First-principles data

Co5Fe (P4/mmm), (110) surface, thickness t = 5.2 Å
functional: HSE06
calculated bandgap: 0.00 eV

CoV (Pm-3m), (110) surface, 8.1 Å film
functional: optB88-vdW
remark: doubtful: it includes the strain energy of another functional's geometry
surface formation energy: 2.49 J/m^2

BiTeCl (P63mc)
functional: LDA
average volume per atom: 31.2 Å³/atom

Cu3SbTe4 (I-42m)
functional: PET-OMAD-S (machine-learned potential)
average volume per atom: 27.4 Å³/atom

GaCa5Ge2 (I4/mcm), substitutional Si on the Ga site, substituted fraction x = 1/4
functional: PBEsol
energy of substitution: -0.32 eV

Al3Fe2Ru (P4/mmm), (110) surface, thickness t = 4.1 Å
functional: HSE06
work function: 4.71 eV

Ba3Fe2ZnO9 (P-3m1), Sr substituting for Ba (site 1 of 2), 1 in 6
functional: r2SCAN
a: 5.553 Å
unit-cell edge length c: 6.846 Å
average of the 12 shortest interatomic distances from the doping site: 2.748 Å
per-atom volume change ΔV/V0: -1.395 %

Al4NiIr2Ru (P4mm), (110) surface, thickness t = 4.2 Å
functional: HSE06
remark: doubtful: it includes the strain energy of another functional's geometry
surface formation energy: 2.44 J/m^2

VTaNb3N5 (Cm)
functional: PBEsol
formation energy from the elements: -1.32 eV per atom

GaZn3Ba (I4mm)
functional: PET-MAD-S 1.6 (machine-learned potential)
Voigt–Reuss–Hill shear modulus: 21.27 GPa
E_VRH: 55.33 GPa
elastic constant C11: 92.29 GPa
elastic constant C12: 10.95 GPa
elastic constant C13: 39.45 GPa
elastic constant C33: 53.58 GPa

CrB-type VB (Cmcm), (100) surface, 6.0 Å film
functional: LDA
work function: 4.48 eV

Sn6ScLa (P4/mmm), neutral La vacancy, 32-atom supercell
functional: r2SCAN
density of electronic states g(E) within roughly 0.4 eV on either side of the Fermi level: 0.487 states/eV per atom